DFT results

PdO2F5 in P1, +2.4% axial strain along [001] at fixed cross-section by PBEsol+DMFT -> theoretical band gap 0.00 eV